First-principles data

At the DFT (PBEsol) level, the band of the antisymmetric Si-C stretch of CH3 bonded to Si (mixed with the rock of CH3 bonded to Si; skeletal bend at Si bonded to two C, N and O; one mode per cell) at the reacting site after the step O-H* + SiMe2(NMe2)2 → O-SiMe2(NMe2)* + HNMe2 on α-cristobalite SiO2(101) with 4.9 single silanols per nm² (1.6 nm² cell) (remark: not checked against measurements; the product may have lower forms) shows an infrared intensity (per cell, field normal to the surface) of 3.8 km/mol.
According to r2SCAN+rVV10, the band of the antisymmetric Si-H stretch of SiH3 bonded to Si (one mode per cell) at the reacting site after the step Si2H6(g) → Si2H5* + H* (at two neighbouring top atoms (bare Si and bare Si)) on otherwise H-saturated Si(111) surface (1.2 nm² cell) (remark: not checked against measurements; the product may have lower forms) has an infrared intensity (per cell, field normal to the surface) of 0.9 km/mol.
At the DFT (PBEsol) level, the band of the scissor of NH2 bonded to Hf and Si (mixed with the scissor of NH2 bonded to Hf; 3 modes per cell) at the reacting site after the step N-HfCl2(NH2)* + NH3 → N-HfCl(NH2)2* + HCl (earlier: HfCl4 binds at N-H and loses Cl as HCl, then NH3 replaces the grafted group's Cl with NH2, releasing HCl) on β-Si<sub>3</sub>N<sub>4</sub>(0001) with NH<sub>2</sub> and NH coverages of 6.0 and 6.0 nm⁻² (1.5 nm² cell) (remark: not checked against measurements; the product may have lower forms; rough, from few k-points) shows an infrared intensity (per cell, summed over both in-plane directions) of 24 km/mol.
At the rev-vdW-DF2 level, the band of the O-H stretch of OH bonded to Ga (one mode per cell) at the reacting site before the step O-SiH3* + H2O → O-SiH2(OH)* + H2 (earlier: SiH3(NiPr2) binds at O-H and loses NiPr2 as HNiPr2) on InGaZnO<sub>4</sub> (amorphous, surface OH: 6.9 nm⁻²) (1.2 nm² cell) (remark: not checked against measurements; one small patch, and a learned potential made the glass) shows an infrared intensity (per cell, field normal to the surface) of 3.3 km/mol.
According to DFT (PBEsol), the band of the O-H stretch of hydrogen-bonded OH bonded to two Al (one mode per cell) at the reacting site after the step Ru(dmbd)(CO)3 → Ru(dmbd)(CO)2* + CO (dmbd = 2,3-dimethylbutadiene) on hydroxylated α-Al2O3(0001), with 15.3 bridging OH per nm² (1.4 nm² cell) (remark: not checked against measurements; the product may have lower forms) has an infrared intensity (per cell, field normal to the surface) of 70 km/mol.
According to rev-vdW-DF2, the band of the torsion of CH3 bonded to N (mixed with the symmetric Ru-N stretch of N bonded to two C and two Ru; motion of the slab's own bonds; one mode per cell) at the reacting site after the step SiMe3(NMe2) → SiMe3* + NMe2* on Ru(0001) with hcp-site O at one-quarter-monolayer coverage in a (2×2) arrangement (1.0 nm² cell) (remark: not checked against measurements; the product may have lower forms) has an infrared intensity (per cell, field normal to the surface) of 1.0 km/mol.
According to r2SCAN+rVV10, the band of the skeletal bend at Mo bonded to Cl and three O (the higher in wavenumber of 2 such; one mode per cell) at the reacting site after the step O-H* + MoO2Cl2 → O-MoO2Cl* + HCl on (OH + H)/Ge(100)-(2×1) with one pair on every dimer and all pairs oriented alike along the row (1.3 nm² cell) (remark: not checked against measurements; the product may have lower forms) has an infrared intensity (per cell, field normal to the surface) of 2.1 km/mol.
At the DFT (PBEsol) level, the band of the Hf-O stretch of OH bonded to two Hf (mixed with the antisymmetric Hf-O stretch of O bonded to four Hf; antisymmetric Hf-O stretch of O bonded to C and two Hf; one mode per cell) at the reacting site after the step O-H* + Hf(OMe)4 → O-Hf(OMe)3* + MeOH on hydroxylated (-111) surface of monoclinic HfO<sub>2</sub> with 2.3 terminal OH/nm² and 2.3 bridging OH/nm² (1.3 nm² cell) (remark: not checked against measurements; the product may have lower forms; less sure, as it couples to atoms that were held) shows an infrared intensity (per cell, field normal to the surface) of 6.1 km/mol.